We ran DFT-PBEsol on the (100) surface plane of NbPd4 in I4/m (6.2 Å film) and found that its surface formation energy is 2.40 J m-2. When the (110) surface plane of Ta5Nb3 in P4/mmm (7.0 Å film) is calculated with DFT-PBEsol, the surface formation energy is 2.49 J m-2. We ran r2SCAN+SOC on the (10-10) surface plane of beta-Na2ThF6 (10.4 Å film) (remark: doubtful: it includes the strain energy of another functional's geometry) and found that its surface formation energy is 0.31 J m-2. When the (010) surface plane of TiNi5 in Cmmm (5.3 Å film) is calculated with MS-PBEl (remark: doubtful: it includes the strain energy of another functional's geometry), the surface formation energy is 2.32 J m-2. We ran SCAN+rVV10 on the (11-20) surface of NaDySe2 in R-3m (4.1 Å film) (remark: doubtful: it includes the strain energy of another functional's geometry) and found that its surface formation energy is 0.68 J m-2. When the (100) surface plane of MnNi4Ge in C2/m (15.0 Å film) is calculated with DFT-HSE06 (remark: doubtful: it includes the strain energy of another functional's geometry), the surface formation energy is 1.59 J m-2. When the (110) surface of Sc3PtNi2 in P4/mmm (9.0 Å film) is calculated with BEEF-vdW (remark: doubtful: it includes the strain energy of another functional's geometry), the surface formation energy is 1.28 J m-2. When the (100) surface plane of TiPd3 in I4/mmm (5.8 Å film) is calculated with HSEsol (remark: doubtful: it includes the strain energy of another functional's geometry), the surface formation energy is 2.20 J m-2.